Compound  Space group  Case  Functional  Remark  Result
WMoCo2B2  Pmn21  -  r²SCAN  -  bulk elastic modulus 343 GPa
Co2GeSe  Pmc21  -  r²SCAN+rVV10  -  shear modulus 64 GPa; Young's modulus 163 GPa
Ti7O13  C2/m  (001) surface  r²SCAN  -  γ_surf 0.6 J/m2
B₆Hf₄In₂N₂PbTi₃  P3m1  -  r²SCAN  -  bulk elastic modulus 121 GPa
Al₂O₉Te₃  P6₃/m  face: (0 0 1)  r²SCAN, with faces that a learned potential relaxed and DFT didn't  -  nanoparticle formation energy ΔE_f at a size of 5 nm, using slab models relaxed only with a machine-learned interatomic potential -1.803 eV/atom
(110) Al₄CaCu₃O₁₂ surface  Im3̄  slab: large  r²SCAN  -  E_ads(O) from r2SCAN 2.27 eV; adsorption energy of OOH calculated with the r²SCAN functional 3.74 eV; r2SCAN adsorption energy of O relative to that of OOH -1.47 eV
HfNbO₄  I4̄m2  -  r²SCAN  the magnetic order is undecided  total magnetic moment per atom 0.0 μB per atom
sinhalite (AlBMgO₄)  -  (110) face  r²SCAN  -  γ_surf 1.2 J/m2
(112̄6) ordered In₀.₅Ga₀.₂₅Al₀.₂₅As surface  R3m  -  r²SCAN+rVV10  may be polar  γ_surf 1.0 J/m2
BiCsO₂  C2/c  -  r²SCAN  -  mean atomic volume 25 Å³/atom
Ta2N3  P-4m2  -  r²SCAN  with most of the surface rearranged  Wulff-averaged surface energy 1.86 J/m2; fraction of the Wulff shape covered by the predominant {hkl} family 52 %; flatness of the minimum-surface-energy crystal shape 1.11; particle elongation (Gibbs–Wulff construction) 1; sphericity Ψ of the equilibrium particle shape 0.93; formation energy of a 5 nm nanoparticle -1.095 eV/atom
As2P2S7  P21/c  (11-1) surface  r²SCAN+rVV10  -  γ_surf 0.2 J/m2
(001) O₃₂Ti₁₃W₂ surface  C2  -  r²SCAN+rVV10  a learned potential puts a cut that couldn't be used 0.19 J/m² lower  χ (semilocal DFT) 4.55 eV; depth of the valence band maximum below the vacuum level in semilocal DFT 7.41 eV
Ca4Be3Au2N4  Amm2  -  HSE  -  calculated E_gap 0.0 eV
KNbTe₂  P6̄m2  -  HSE  -  calculated lowest direct bandgap 1.08 eV; calculated energy gap including spin-orbit interaction 0.92 eV
C₁₃Ti₃W₁₀  R3̄m  -  r²SCAN  -  total magnetic moment per atom 0.0 μB per atom
Cs6TlPb5Br18  P-1  (210) surface  r²SCAN+rVV10  -  ionization energy 5.4 eV
(121) MgO₄RhV surface  Imma  -  r²SCAN  -  r2SCAN E_ads(CH₄, molecular) -0.30 eV
BaCuSe₃Y  P2₁/m  -  r²SCAN  -  total magnetic moment per atom 0.0 μB per atom
ordered Mg₀.₅Zn₀.₅CN₂  I2₁2₁2₁  -  r²SCAN+rVV10  -  total magnetic moment per atom 0.0 μB per atom
Ba₂HHfLuO₅  Pmc2₁  -  DD-RSH-CAM with spin-orbit coupling  -  calculated E_gap 6.2 eV
Cu₂O₁₁Ta₄  C2/c  -  r²SCAN+U  -  bulk elastic modulus 189 GPa
AsBiH₄Si₄  R3m  -  HSE06+D3  -  calculated E_gap 1.7 eV
O₇Ti₂Tl₂  Fd3̄m  -  HSE  -  ΔE_f -1.9 eV/atom
(001) ordered Zr₂W₁.₅Mo₁.₅Re surface  C2/m  -  r²SCAN  -  γ_surf 3.1 J/m2
ordered CdSe₀.₈S₀.₂  P3m1  -  HSE  -  calculated lowest direct bandgap 1.57 eV
GaTe₃Y₄  P4₁22  -  r²SCAN  -  total magnetic moment per atom 0.0 μB per atom
Al₃CuHfSc  P3̄m1  -  r²SCAN  -  mean atomic volume 17 Å³/atom
KRh₂Sb₂  Pnma  -  r²SCAN+rVV10  -  mean atomic volume 23 Å³/atom
(001) CdLu₂Se₄ surface  Pnma  -  r²SCAN+rVV10  perhaps lowered by a distortion  γ_surf 0.8 J/m2
Ba12Ga3AlTe2O24  Cmmm  -  r²SCAN+rVV10  -  bulk elastic modulus 95 GPa
Mn5Fe2Co12  R3  -  r²SCAN  -  density 8.25 g/cm3; cohesive energy 4.45 eV/atom; DOS(E_F) 0.465 per eV per atom